Simulation summary

Crystal & Space group & Case & Method & Remark & Substitution energy [eV] \\
\hline
ordered Mg$_{0.25}$Hg$_{0.75}$Se & I$\bar{4}$2m, No. 121 & In substitutional on Hg ($\mathrm{In_{Hg}}$) (site 1 of 2), on 1 of 12 sublattice sites & DFT (LDA) & doubtful: it includes the strain energy of another functional's geometry & -0.34 \\